Q: What does r2SCAN+rVV10 give for Cs2CaCdBr6 (P-3m1)?
A: The electron density of states mass is 0.50 m_e, the effective density of conduction states at 300 K is 9e+18 per cm³, the distance to the next conduction band is 1.61 eV, the hole mass is 2.3 m_e, the hole density of states mass is 11 m_e and the effective density of valence states at 300 K is 9.1e+20 per cm³.

Q: What does r2SCAN meta-GGA give for rhombohedral Mg3MoH6 (#148)?
A: The electron density of states mass is 1.7 m_e, the effective density of conduction states at 300 K is 5.3e+19 per cm³, the distance to the next conduction band is 0.14 eV, the hole mass is 0.92 m_e, the hole density of states mass is 6.0 m_e and the effective density of valence states at 300 K is 3.7e+20 per cm³.

Q: What does r2SCAN+rVV10 give for C6H16GeI2P2 (P-1)?
A: The electron density of states mass is 1.5 m_e, the effective density of conduction states at 300 K is 4.5e+19 per cm³, the distance to the next conduction band is 0.25 eV, the hole mass is 4.6 m_e, the hole density of states mass is 5.6 m_e and the effective density of valence states at 300 K is 3.4e+20 per cm³.

Task: estimate the r2SCAN+U result for triclinic MgV2O4 (#2).
Answer: electron density of states mass 3.4 m_e, effective density of conduction states at 300 K 1.6e+20 per cm³, distance to the next conduction band of its spin 0.56 eV, hole mass 4.4 m_e, hole density of states mass 7.6 m_e and effective density of valence states at 300 K 5.2e+20 per cm³

Q: What does r2SCAN meta-GGA give for Tl2GeF6 (P-3m1)?
A: The electron density of states mass is 0.88 m_e, the effective density of conduction states at 300 K is 2.1e+19 per cm³, the distance to the next conduction band is 1.68 eV, the hole mass is 2.2 m_e, the hole density of states mass is 13 m_e and the effective density of valence states at 300 K is 1.2e+21 per cm³.

Q: What does r2SCAN+U give for tetragonal GaGeMoO6 (#102)?
A: The electron density of states mass is 4.2 m_e, the effective density of conduction states at 300 K is 2.1e+20 per cm³, the distance to the next conduction band of its spin is 0.29 eV, the hole mass is 3.3 m_e, the hole density of states mass is 8.0 m_e and the effective density of valence states at 300 K is 5.7e+20 per cm³.

Q: What does r2SCAN meta-GGA give for hexagonal magnesium boron nitride (Mg3BN3) (#176)?
A: The electron density of states mass is 0.33 m_e, the effective density of conduction states at 300 K is 4.8e+18 per cm³, the distance to the next conduction band is 1.43 eV, the hole mass is 2.2 m_e, the hole density of states mass is 5.4 m_e and the effective density of valence states at 300 K is 3.1e+20 per cm³.

Q: What does r2SCAN+rVV10 give for C9H13Cl2NO2 (P21)?
A: The electron density of states mass is 6.9 m_e, the effective density of conduction states at 300 K is 4.6e+20 per cm³, the distance to the next conduction band is 0.01 eV, the hole mass is 16 m_e, the hole density of states mass is 15 m_e and the effective density of valence states at 300 K is 1.4e+21 per cm³.

Q: What does r2SCAN+rVV10 give for CsCeS2 (R-3m)?
A: The electron density of states mass is 0.96 m_e, the effective density of conduction states at 300 K is 2.4e+19 per cm³, the distance to the next conduction band of its spin is 0.22 eV, the distance to the conduction bottom of the other spin is 0.12 eV, the hole mass is 37 m_e and the hole density of states mass is 21 m_e.

Q: What does r2SCAN+U give for Tl3UF7 (Cm)?
A: The electron density of states mass is 22 m_e, the effective density of conduction states at 300 K is 2.6e+21 per cm³, the distance to the next conduction band of its spin is 0.06 eV, the distance to the conduction bottom of the other spin is 0.36 eV, the hole density of states mass is 15 m_e and the effective density of valence states at 300 K is 1.4e+21 per cm³.

Task: estimate the r2SCAN+rVV10 result for Na3SmBr6 (R-3).
Answer: electron density of states mass 8.5 m_e, effective density of conduction states at 300 K 6.3e+20 per cm³, distance to the next conduction band 0.00 eV, hole mass 4.0 m_e, hole density of states mass 9.0 m_e and effective density of valence states at 300 K 6.7e+20 per cm³

Task: estimate the r2SCAN+U result for triclinic ordered Ba0.5Ca0.5CoF4 (#2).
Answer: electron density of states mass 15 m_e, effective density of conduction states at 300 K 1.4e+21 per cm³, distance to the next conduction band of its spin 0.01 eV, hole density of states mass 43 m_e, effective density of valence states at 300 K 7e+21 per cm³ and distance to the next valence band of its spin 0.00 eV